Calculated properties

Compound & Symmetry & System & Method & Nearest-neighbor distance averaged over all atoms [Å] & Vertical distance between the film's topmost and bottommost nuclei [Å] & Shortest interatomic distance d$_{min}$ [Å] \\
\hline
MgRu$_2$Sn$_2$ (100) & P4/mbm, no. 127 & 7.4 Å film & r2SCAN & 2.693 & 6.195 & 2.643 \\
Ni$_2$PtRu (100) & I$\bar{4}$m2, no. 119 & 5.4 Å film & r2SCAN & 2.519 & 3.555 & 2.501 \\
InTa$_4$ (001) & I4/m, no. 87 & 3.5 Å film & r2SCAN & 2.703 & 1.622 & 2.645 \\
Hg$_2$Te$_5$Zn$_3$ (010) & Cm, no. 8 & 6.6 Å film & HSE06 & 2.650 & 4.993 & 2.596 \\